First-principles data

Compound & Symmetry & System & Functional & Remark & Ionisation energy [eV] \\
\hline
Bi3AsSe6 & Cm & sheet, 1 layer & LDA & doubtful & 5.71 \\